Calculated properties

## Na$_{2}$LiInBr$_{2}$Cl$_{4}$ (P1), uniaxial strain ε = -0.8% along [100]
r2SCAN results
lowest zone-center optical phonon frequency (negative if imaginary): 50.68 cm⁻¹
average ε$_{∞}$: 2.732
directionally averaged long-wavelength refractive index: 1.653

## Fr$_{2}$CaCl$_{4}$ (I4/mmm)
PET-MAD-S 1.6 (machine-learned potential) results
lowest zone-center optical phonon frequency (negative if imaginary): 27.82 cm⁻¹